[transition-state theory on RPBE//r2SCAN+rVV10] OH-terminated α-cristobalite SiO₂(101), 4.9 single SiOH/nm², reaction O-SiH3* + NH3 → O-SiH2(NH2)* + H2 (co-reactant's ligand exchange; following O-H* + SiH3(NiPr2) → O-SiH3* + HNiPr2; the grafted Si is bonded to one O of the surface), surface supercell of 1.63 nm² (remark: r2SCAN+rVV10 missed its lab check on barriers; a higher saddle may lie on the way): log10 of the rate of crossing the barrier in s⁻¹ (from the gas at 1 Torr, per free site, 100 °C) = -13.5, log10 of the rate of crossing the barrier in s⁻¹ (from the gas at 1 Torr, per free site, 200 °C) = -10.6, log10 of the rate of crossing the barrier in s⁻¹ (from the gas at 1 Torr, per free site, 300 °C) = -8.7, log10 of the rate of crossing the barrier in s⁻¹ (from the gas at 1 Torr, per free site, 400 °C) = -7.4, log10 of the rate constant of crossing the barrier in s⁻¹ (from the adsorbed state, 100 °C) = -8.0, log10 of the rate constant of crossing the barrier in s⁻¹ (from the adsorbed state, 200 °C) = -4.2
[transition-state theory on rev-vdW-DF2//r2SCAN+rVV10] chlorine-covered silicon (001)-2×1 surface with its in-plane lattice parameter changed by +1.5%, reaction SiCl2(g) + Cl* → SiCl3* (insertion in a surface bond) at a surface Si atom, surface supercell of 2.44 nm² (remark: not checked against measurements): log10 of the rate of crossing the barrier in s⁻¹ (from the gas at 1 Torr, per free site, 400 °C) = -0.1, log10 of the rate of crossing the barrier in s⁻¹ (from the gas at 1 Torr, per free site, 600 °C) = 0.3, log10 of the rate of crossing the barrier in s⁻¹ (from the gas at 1 Torr, per free site, 800 °C) = 0.6, log10 of the rate of crossing the barrier in s⁻¹ (from the gas at 1 Torr, per free site, 1000 °C) = 0.8, log10 of the rate constant of crossing the barrier in s⁻¹ (from the adsorbed state, 400 °C) = 9.1, log10 of the rate constant of crossing the barrier in s⁻¹ (from the adsorbed state, 600 °C) = 9.6